DFT results

## Ru(0001) with one hcp-bound O atom per four top-layer Ru atoms (2×2 periodicity), C atom (in CH3; bonded to 3 H, and to 3 Ru of the surface) of reacted AlMe3 (split into C2H6Al (on O and Ru) and CH3 (on Ru)), areal coverage of 0.99 per square nanometer
r2SCAN ΔSCF on r2SCAN+rVV10 geometries results
remark: its lab check passed, but had no case like this; other products may be lower
BE(C 1s) relative to the Fermi edge with single-line experimental calibration: 283.84 eV

## α-SiO2(0001) (quartz) with 9.7 geminal Si–OH groups per nm², C atom (in C11H25HfN3; bonded to H, 2 C and Hf; one of 5 alike) of reacted HfCp(NMe2)3 (turned into C11H25HfN3 (with H2 from the slab, on O)), areal coverage of 0.70 per square nanometer
PBEsol ΔSCF on r2SCAN+rVV10 geometries results
remark: its lab check passed, but had no case like this; other products may be lower
C 1s BE (vs. E_vac of the adsorbate-free surface, one-point calibration to experiment): 290.98 eV